DFT results

the reaction Co(EtCp)2(g) + Al(CH3)3(g) → CoAl(s) + 19/9 cyclo[C(CHCH3)CHCHCHCH](g) + 11/18 H2(g) + 20/9 CH4(g) was studied in r²SCAN+rVV10//rev-vdW-DF2 (remark: this method missed its lab check, putting depositions too far uphill), where its ZPE-uncorrected reaction energy (electronic energies only) equals 0.17 eV, its Gibbs free energy change at 200 °C for gaseous reactants and products each at 1 bar equals -1.70 eV, its Gibbs free energy change at 300 °C for gaseous reactants and products each at 1 bar equals -2.04 eV and its Gibbs free energy change at 400 °C for gaseous reactants and products each at 1 bar equals -2.39 eV. Within r²SCAN+rVV10//rev-vdW-DF2, the reaction Ti(C6H6)2(g) + 3/2 N2H4(g) → TiN(s) + 2 C6H6(g) + 2 NH3(g) (remark: this method missed its lab check, putting depositions too far uphill) is found to have a ZPE-uncorrected reaction energy (electronic energies only) of -5.92 eV, a Gibbs free energy change at 200 °C for gaseous reactants and products each at 1 bar of -6.93 eV, a Gibbs free energy change at 300 °C for gaseous reactants and products each at 1 bar of -7.12 eV and a Gibbs free energy change at 400 °C for gaseous reactants and products each at 1 bar of -7.31 eV.